Crystal & Space group & Case & Method & Remark & Calculated band gap [eV] \\
\hline
magnesium mercury zinc telluride Mg$_2$HgZn$_2$Te$_5$ & I$\bar{4}$m2 & at 1.5 GPa & TASK & - & 2.1 \\
Ag10InSn & C2/m & +3% biaxial strain in the (001) plane & PBEsol & - & 0.0 \\
barium chromium fluoride BaCrF$_6$ & R$\bar{3}$m & +1% biaxial strain in the (0001) plane & r2SCAN & doubtful: the run may have ended in a false, metastable or unconverged electronic or spin state & 0.0 \\
TiNbS$_3$Se & Cm & - & optB88-vdW & - & 0.0 \\